First-principles data

Formula	Space group	System	Method	Result
Mg3NiO4	Pm-3m	gap: HSE06, wavelength: 589, thickness: 500	an independent-particle absorption spectrum (r²SCAN+U, shifted to HSE06's gap)	theoretical absorption onset relative to the band gap 0.40 eV; refractive index n (λ = 589 nm) 1.85; birefringence at 589 nm 0.000
V$_{2}$O$_{3}$	C2/c	gap: own, wavelength: 589, thickness: 500	r²SCAN+U	theoretical absorption onset relative to the band gap 0.10 eV; theoretical Kane energy parameter of the lowest vertical band-to-band transition 0.14 eV; refractive index n (λ = 589 nm) 2.45; birefringence at 589 nm 0.509